Simulation summary

Compound & Space group & Case & Functional & Remark & Result \\
\hline
bixbyite yttrium(III) oxide & - & neutral interstitial Li atom, 40-atom simulation cell & DFT-PBEsol & - & net spin moment of the cell 0.925 μB; largest spin moment on one atom 0.061 μB \\
Sn3S5Se & P3m1, #156 & As replacing S (site 1 of 5), site fraction 1/20 & DFT (LDA) & doubtful & net spin moment of the cell 0.099 μB; largest spin moment on one atom 0.036 μB \\
paramelaconite (Cu4O3) & - & neutral vacancy on the Cu sublattice (2-fold site), 28-atom simulation cell & DFT (r2SCAN) & doubtful & net spin moment of the cell 6.134 μB \\
WMoS2Te2 & P-6m2, #187 & P replacing S, site fraction 1/8 & DFT-PBE & doubtful & net spin moment of the cell 0.000 μB; largest spin moment on one atom 0.000 μB \\
W2Se3S & - & As replacing S in a sheet, 25% As-doped & DFT (LDA) & doubtful & net spin moment of the cell 0.000 μB; largest spin moment on one atom 0.000 μB \\
SnSi3 & R3m & P substituting for Si (next to 3 Si and 1 Sn), under +3% of biaxial strain in the (0001) plane ({111} on the underlying cubic axes), 1 in 21 & PBE0 & doubtful & net spin moment of the cell 0.249 μB; largest spin moment on one atom 0.010 μB \\
Al4P3Sb & P1, #1 & Si replacing P (site 2 of 3), site fraction 1/12 & DFT (r2SCAN) & doubtful & net spin moment of the cell 0.333 μB; largest spin moment on one atom 0.034 μB \\
CsCrS2 & R-3m & Br substituting for S, 1 in 14 & r²SCAN+rVV10 & - & net spin moment of the cell 22 μB; largest spin moment on one atom 3.053 μB \\
K3TaNb2O9 & Amm2, #38 & neutral vacancy on the K sublattice (site 2 of 2), 30-atom simulation cell & DFT (r2SCAN) & doubtful: the moment doesn't fit the electron count, so bands are partly filled on this k-mesh & net spin moment of the cell 0.509 μB; largest spin moment on one atom 0.036 μB \\
Al5GaN6 & P31m, #157 & Cd replacing Al (site 2 of 2), 6.67% Cd-doped & DFT-PBEsol & doubtful & net spin moment of the cell 0.984 μB \\
GeSi3O8 & Cmmm & neutral Si vacancy (site 1 of 2), 24-atom cell & DFT-PBE & doubtful: the moment doesn't fit the electron count, so bands are partly filled on this k-mesh & net spin moment of the cell 3.656 μB; largest spin moment on one atom 0.415 μB \\
Y2PF3 & Cmmm, #65 & Si replacing P, site fraction 1/4 & DFT (r2SCAN) & - & net spin moment of the cell 1 μB; largest spin moment on one atom 0.228 μB \\
orthorhombic dicalcium silicide & - & neutral vacancy on the Ca sublattice (3-fold site), 24-atom simulation cell & DFT (r2SCAN) & doubtful: the moment doesn't fit the electron count, so bands are partly filled on this k-mesh & net spin moment of the cell 1.778 μB; largest spin moment on one atom 0.249 μB \\
Cd3Hg2S5 & R3m, #160 & Bi replacing S (site 1 of 5), 5% Bi-doped & DFT-PBE & doubtful: the moment doesn't fit the electron count, so bands are partly filled on this k-mesh & net spin moment of the cell 0.696 μB; largest spin moment on one atom 0.326 μB \\
SnBiSbTe4 & - & neutral Sb vacancy in a sheet, 28-atom cell & HSEsol & doubtful & net spin moment of the cell 0.000 μB; largest spin moment on one atom 0.000 μB \\
boron nitride (BN) & P-6m2, #187 & neutral vacancy on the N sublattice (site 1 of 2), 36-atom simulation cell & r²SCAN+rVV10 & - & net spin moment of the cell 1 μB; largest spin moment on one atom 0.103 μB \\